First-principles data

According to DFT-HSE06, the (0 1 0) surface of ScBiSe3 (#11) (7.9 Å thick film) has a calculated energy band gap of 2.14 eV.
At the rVV10 level, the point defect Pd_As (6-fold site) in arsenic triselenide (As2Se3) (#12) (1 in every 12 substituted) (remark: doubtful: the moment doesn't fit the electron count, so bands are partly filled on this k-mesh) shows a total magnetic moment per cell of 0.667 μ_B and a maximum local spin moment of 0.205 μ_B.